{"compound": "reaction tmeda* → CH3N(CH2)CH2CH2N(CH3)CH3* + H* on Co/Si-terminated CoSi(100)", "system": "tmeda: tetramethylethylenediamine", "method": "harmonic transition-state theory on rev-vdW-DF2", "remark": "this method missed its lab check on barriers", "log10 k_fwd (s⁻¹) at 200 °C": 5.9, "log10 k_fwd (s⁻¹) at 300 °C": 7.1, "log10 k_fwd (s⁻¹) at 400 °C": 8.0, "log10 kb (s⁻¹ per site, unit coverages) at 300 °C": 8.8, "log10 of the reactive sticking probability at 300 °C": 0.0}
{"compound": "Si2H6* + Cl* → SiH3SiH2* + HCl* on the Si-terminated TiSi(210) surface (b < c < a)", "method": "harmonic transition-state theory on r2SCAN+rVV10//rev-vdW-DF2", "remark": "the same calculation in rev-vdW-DF2 missed its lab check on barriers; an adsorbate has partly split; the barrier may be too low, as DFT didn't follow the whole path; the barrier may be far too high, as the path may not begin at the reactant's lowest pose", "log10 of the site-normalized forward rate constant in s⁻¹ at unit coverages, 200 °C": -9.9, "log10 of the site-normalized forward rate constant in s⁻¹ at unit coverages, 300 °C": -5.7, "log10 of the site-normalized forward rate constant in s⁻¹ at unit coverages, 400 °C": -2.8}
{"compound": "SiHCl3* dissociation into SiCl3* and H* on Si-terminated CoSi2(111) with 9.0 preadsorbed Cl atoms per nm²", "system": "cell cross-section 1.12 nm^2", "method": "harmonic transition-state theory on r2SCAN+rVV10//rev-vdW-DF2", "remark": "the same calculation in rev-vdW-DF2 missed its lab check on clean surfaces' barriers; the surface itself rearranges; the barrier may be too high, as the path starts above the reactants' lowest state; the layer rearranges into a higher form than its reference, and a lower one may exist; may include a further rebuilding of the surface; may be too fast, as any rise to the separated fragments isn't counted", "log10 k_fwd (s⁻¹) at 200 °C": -18.9, "log10 k_fwd (s⁻¹) at 300 °C": -13.6, "log10 k_fwd (s⁻¹) at 400 °C": -9.9}
{"compound": "Langmuir–Hinshelwood step cyclo[C(CH)CHCHCHCH](a) + O(a) → cyclo[C(C)CHCHCHCH](a) + OH(a) over Rh(111)", "method": "harmonic transition-state theory on optB88-vdW//rev-vdW-DF2", "remark": "the same calculation in rev-vdW-DF2 missed its lab check on barriers", "log10 of the site-normalized forward rate constant in s⁻¹ at unit coverages, 200 °C": -0.6, "log10 of the site-normalized forward rate constant in s⁻¹ at unit coverages, 300 °C": 1.8, "log10 of the site-normalized forward rate constant in s⁻¹ at unit coverages, 400 °C": 3.6, "log10 kb (s⁻¹ per site, unit coverages) at 300 °C": 4.3}